* Si–Si bond scission by HF$_2$⁻ in water for the silicon model cluster Si(OH)$_3$–SiH$_3$, microsolvated by 6 extra waters, 1 mol/L etchant, associative route: LC-ωPBE-D3(BJ)/SMD//B3LYP-D4 (remark: this method missed its lab check) Gibbs energy of the intermediate relative to the separated reactants (adduct, 25 °C) 34.8 kJ/mol